Simulation summary

Within DFT-r2SCAN, CuZnS2 (P-4m2, No. 115) is found to have a mean Bader basin volume (Cu) of 13.0 Å³, a mean Bader basin volume (Zn) of 12.8 Å³ and a mean Bader basin volume (S) of 23.9 Å³.
Within r2SCAN+rVV10, AsSe6IF6 (P2/c, No. 13) is found to have a mean Bader basin volume (As) of 5.0 Å³, a mean Bader basin volume (Se) of 27.5 Å³, a mean Bader basin volume (I) of 37.7 Å³ and a mean Bader basin volume (F) of 15.3 Å³.
Within DFT-r2SCAN, Na2LiAgSe2 (Ibam, No. 72) is found to have a mean Bader basin volume (Na) of 9.9 Å³, a mean Bader basin volume (Li) of 3.6 Å³, a mean Bader basin volume (Ag) of 21.2 Å³ and a mean Bader basin volume (Se) of 40.2 Å³.
Within DFT-r2SCAN, Hf2W4Al3C3 (C2/c, No. 15) is found to have a mean Bader basin volume (Hf) of 14.2 Å³, a mean Bader basin volume (W) of 18.9 Å³, a mean Bader basin volume (Al) of 11.0 Å³ and a mean Bader basin volume (C) of 10.1 Å³.
CoRu4Ir (Amm2) was studied in DFT-r2SCAN, where its mean Bader basin volume (Co) equals 10.5 Å³, its mean Bader basin volume (Ru) equals 13.5 Å³ and its mean Bader basin volume (Ir) equals 15.0 Å³.
SrPtZnGa (R3m, No. 160) was studied in DFT-r2SCAN, where its mean Bader basin volume (Sr) equals 21.2 Å³, its mean Bader basin volume (Pt) equals 29.4 Å³, its mean Bader basin volume (Zn) equals 20.9 Å³ and its mean Bader basin volume (Ga) equals 19.1 Å³.
Within DFT-r2SCAN, Sc2Pd3Ga5 (Cmc21, No. 36) is found to have a mean Bader basin volume (Sc) of 11.7 Å³, a mean Bader basin volume (Pd) of 21.2 Å³ and a mean Bader basin volume (Ga) of 16.1 Å³.
Within DFT-r2SCAN, Zr6CuGa2 (P-62m) is found to have a mean Bader basin volume (Zr) of 18.7 Å³, a mean Bader basin volume (Cu) of 21.3 Å³ and a mean Bader basin volume (Ga) of 24.3 Å³.
Within DFT-r2SCAN, CrFeRh2 (Pmmm, No. 47) is found to have a mean Bader basin volume (Cr) of 10.1 Å³, a mean Bader basin volume (Fe) of 10.5 Å³ and a mean Bader basin volume (Rh) of 16.2 Å³.
BaCu2Se2 (I4/mmm, No. 139) was studied in DFT-r2SCAN, where its mean Bader basin volume (Ba) equals 26.2 Å³, its mean Bader basin volume (Cu) equals 13.8 Å³ and its mean Bader basin volume (Se) equals 26.9 Å³.
Within r2SCAN+rVV10, CsZnIn2Cl5 (I4/mcm, No. 140) is found to have a mean Bader basin volume (Cs) of 34.6 Å³, a mean Bader basin volume (Zn) of 12.3 Å³, a mean Bader basin volume (In) of 28.8 Å³ and a mean Bader basin volume (Cl) of 30.6 Å³.
CaPd4As3 (P4/mmm, No. 123) was studied in DFT-r2SCAN, where its mean Bader basin volume (Ca) equals 13.8 Å³, its mean Bader basin volume (Pd) equals 18.6 Å³ and its mean Bader basin volume (As) equals 19.0 Å³.
La4RuPt (C2/c, No. 15) was studied in DFT-r2SCAN, where its mean Bader basin volume (La) equals 30.8 Å³, its mean Bader basin volume (Ru) equals 33.2 Å³ and its mean Bader basin volume (Pt) equals 36.1 Å³.
Within r2SCAN+rVV10, C12H36Br2P4Tc (I-42m, No. 121) is found to have a mean Bader basin volume (Tc) of 16.1 Å³, a mean Bader basin volume (C) of 12.1 Å³, a mean Bader basin volume (P) of 10.7 Å³, a mean Bader basin volume (H) of 6.5 Å³ and a mean Bader basin volume (Br) of 37.2 Å³.
HfOS (P213, No. 198) was studied in DFT-r2SCAN, where its mean Bader basin volume (Hf) equals 11.0 Å³, its mean Bader basin volume (O) equals 11.9 Å³ and its mean Bader basin volume (S) equals 22.9 Å³.
Within r2SCAN+U, NaNiFeF6 (P-31c) is found to have a mean Bader basin volume (Na) of 8.4 Å³, a mean Bader basin volume (Ni) of 8.9 Å³, a mean Bader basin volume (Fe) of 7.2 Å³ and a mean Bader basin volume (F) of 14.8 Å³.
Within DFT-r2SCAN, TaVCo2Sn2 (Pm, No. 6) is found to have a mean Bader basin volume (Ta) of 15.7 Å³, a mean Bader basin volume (V) of 11.8 Å³, a mean Bader basin volume (Co) of 15.6 Å³ and a mean Bader basin volume (Sn) of 20.6 Å³.
CsKNi(CN)4 (C2/c, No. 15) was studied in DFT-r2SCAN, where its mean Bader basin volume (Cs) equals 39.4 Å³, its mean Bader basin volume (K) equals 20.6 Å³, its mean Bader basin volume (Ni) equals 13.7 Å³, its mean Bader basin volume (C) equals 11.7 Å³ and its mean Bader basin volume (N) equals 23.0 Å³.
Within DFT-r2SCAN, Ta12NbO33 (C2, No. 5) is found to have a mean Bader basin volume (Ta) of 9.3 Å³, a mean Bader basin volume (Nb) of 10.8 Å³ and a mean Bader basin volume (O) of 15.1 Å³.
Within r2SCAN+rVV10, C16H14N4O5 (P-1, No. 2) is found to have a mean Bader basin volume (C) of 9.0 Å³, a mean Bader basin volume (H) of 6.0 Å³, a mean Bader basin volume (O) of 15.2 Å³ and a mean Bader basin volume (N) of 14.7 Å³.
ordered AuGaSe1.5S0.5 (C2, No. 5) was studied in DFT-r2SCAN, where its mean Bader basin volume (Au) equals 25.8 Å³, its mean Bader basin volume (Ga) equals 14.0 Å³, its mean Bader basin volume (Se) equals 29.5 Å³ and its mean Bader basin volume (S) equals 23.8 Å³.
Within DFT-r2SCAN, Na2Cr2AsSe6 (C2/m, No. 12) is found to have a mean Bader basin volume (Na) of 9.9 Å³, a mean Bader basin volume (Cr) of 10.6 Å³, a mean Bader basin volume (As) of 15.8 Å³ and a mean Bader basin volume (Se) of 32.1 Å³.
In2GeTe6 (C2/c, No. 15) was studied in r2SCAN+rVV10, where its mean Bader basin volume (In) equals 22.7 Å³, its mean Bader basin volume (Ge) equals 19.3 Å³ and its mean Bader basin volume (Te) equals 43.8 Å³.
Within r2SCAN+rVV10, C14H12O2Se (C2/c, No. 15) is found to have a mean Bader basin volume (C) of 10.6 Å³, a mean Bader basin volume (H) of 6.4 Å³, a mean Bader basin volume (O) of 14.2 Å³ and a mean Bader basin volume (Se) of 19.0 Å³.
Within DFT-r2SCAN, KGe (I41/acd) is found to have a mean Bader basin volume (K) of 24.3 Å³ and a mean Bader basin volume (Ge) of 38.3 Å³.
Within r2SCAN+rVV10, Ba8AsN2 (C2/m, No. 12) is found to have a mean Bader basin volume (Ba) of 60.1 Å³, a mean Bader basin volume (As) of 51.1 Å³ and a mean Bader basin volume (N) of 26.1 Å³.
Ca5Rh2 (C2/m) was studied in DFT-r2SCAN, where its mean Bader basin volume (Ca) equals 22.5 Å³ and its mean Bader basin volume (Rh) equals 44.4 Å³.
MgTeO3 (Pnma, No. 62) was studied in DFT-r2SCAN, where its mean Bader basin volume (Mg) equals 4.9 Å³, its mean Bader basin volume (Te) equals 14.7 Å³ and its mean Bader basin volume (O) equals 13.7 Å³.
Within DFT-r2SCAN, Rh3Ga4 (R-3m, No. 166) is found to have a mean Bader basin volume (Rh) of 17.3 Å³ and a mean Bader basin volume (Ga) of 12.9 Å³.
Cs3La2PuTe6 (C2/m) was studied in r2SCAN+rVV10, where its mean Bader basin volume (Cs) equals 41.1 Å³, its mean Bader basin volume (La) equals 24.0 Å³, its mean Bader basin volume (Pu) equals 24.0 Å³ and its mean Bader basin volume (Te) equals 51.7 Å³.
Within DFT-r2SCAN, DyAl2Si2 (P-3m1, No. 164) is found to have a mean Bader basin volume (Dy) of 17.5 Å³, a mean Bader basin volume (Al) of 8.2 Å³ and a mean Bader basin volume (Si) of 32.8 Å³.
ordered RhSn0.75Si0.25 (Pm, No. 6) was studied in DFT-r2SCAN, where its mean Bader basin volume (Rh) equals 18.6 Å³, its mean Bader basin volume (Sn) equals 17.9 Å³ and its mean Bader basin volume (Si) equals 12.9 Å³.